Computed values

## oxygen vacancy near the interface of silicon (110) with SiO2, d = 0.6 Å from interface 2 into a-SiO2, local coordination 2 × Si
HISS results
remark: one site in one model; one charge is only metastable; not converged with the cell's size; the same calculation in HSE06 missed its lab check
ε(+2/0) − E_VBM, Si: -1.23 eV